- Mg2Pb2SSe3 (P3m1): optB86b-vdW calculated electronic band gap 1.40 eV
- trigonal Zr$_5$SSe$_9$ (P3m1): r2SCAN+rVV10 calculated electronic band gap 0.64 eV